titanium nitride fluoride [Pmmn, #59] by r2SCAN (remark: or more) → heaviest principal electron mass 50 m₀, hole effective mass in the heaviest direction 50 m₀